First-principles data

r²SCAN with spin–orbit coupling + Boltzmann transport run on Ag5Ba (P6/mmm, hexagonal) (remark: the same calculation in r2SCAN missed its lab check) finished: phonon-limited electrical resistivity along a at 673 K = 74.5 micro-ohm cm, c-axis phonon-limited resistivity at 673 K = 24.7 micro-ohm cm, direction-averaged phonon-limited resistivity at 673 K = 44.6 micro-ohm cm
r²SCAN+rVV10 run on clean W(110), HfCl4 adsorbed on a full inhibitor layer of 1-hexyne (bound by BuCCH → C6H9* + ½ H2; 5.4 per nm²), 1.48 nm² cell (remark: not checked against measurements) finished: ΔE_ads for the molecularly adsorbed state (negative = stable) = -0.44 eV